Calculated properties

When a beryllium dopant on a tin site (Be$_{\mathrm{Sn}}$) in inverse spinel zinc orthostannate [P4$_{1}$22] is calculated with DD-RSH-CAM (remark: this charge state isn't settled), the d$_{min}$(Be–O), q = -2 is 1.55 Å and the off-centre displacement of the Be atom at charge -2 is 0.88 Å.
We ran DD-RSH-CAM on a beryllium dopant on a zinc site (Be$_{\mathrm{Zn}}$) in MgZnO$_{2}$ [Pmc2$_{1}$] (ordered alloy) and found that its d$_{min}$(Be–O), q = +2 is 1.58 Å, its off-centre displacement of the Be atom at charge +2 is 0.29 Å, its d$_{min}$(Be–O), q = +1 is 1.59 Å, its off-centre displacement of the Be atom at charge +1 is 0.57 Å, its d$_{min}$(Be–O), q = 0 is 1.71 Å and its off-centre displacement of the Be atom at charge 0 is 0.04 Å.